First-principles data

- Ba3 O6 Si1 [#15]: DFT (r2SCAN) cell volume per atom 16.7 A^3/atom
- Li2AgCdC8 [P-6m2]: DFT (r2SCAN) E$_f$ 0.01 eV atom⁻¹
- EuZn7Ni8(CN)32 [I-42m]: HSEsol (remark: the magnetic order is undecided) magnetic moment 0.09 μB/atom
- Al7 O12 Sc1 [#148]: DFT (r2SCAN) E$_f$ -3.34 eV atom⁻¹
- B1 Pd8 [#225]: DFT (r2SCAN) cell volume per atom 14.3 A^3/atom
- ordered Ga$_{0.25}$Al$_{0.75}$Sb$_{0.5}$As$_{0.5}$ [#115]: HSE06 with spin-orbit coupling calculated energy band gap 0.97 eV
- arsenic tritelluride (As$_2$Te$_3$) [#163], scheme: MBD, parts: layers: HSE06 without dispersion (on r2SCAN+rVV10's structures) exfoliation energy E$_{exf}$ at the HSE06 level with no vdW term 0.0 meV/Å^2
- As1 Cu1 S2 [#62]: r2SCAN+rVV10 E$_f$ -0.24 eV atom⁻¹
- Co5 Ni3 Te16 [#10]: DFT (r2SCAN) (remark: the magnetic order is undecided) magnetic moment 0.06 μB/atom
- Hf5 Sb3(21-30) [#193]: DFT (r2SCAN) surface formation energy 1.20 J/m^2
- Ge1 O7 Zr3 [#15]: DFT (r2SCAN) modulus of rigidity (G) 44 GPa, elastic modulus (E) 109 GPa
- Pb8 Te1 [#139]: r2SCAN+rVV10 crystal density 10.81 g/cm^3, energy relative to competing phases 98 meV/atom, cohesive energy per atom 3.05 eV atom⁻¹, D(E$_F$) 0.51 per eV per atom